Calculated properties

amorphous Bi70Nb30 oxide
functional: r2SCAN+rVV10
remark: a learned potential made the glass
volumetric mass density: 7.436 g/cm3
Young's modulus: 51.449 GPa
average cation coordination number: 5.522
average bond length: 2.212 Å
formation energy per atom: -1.915 eV per atom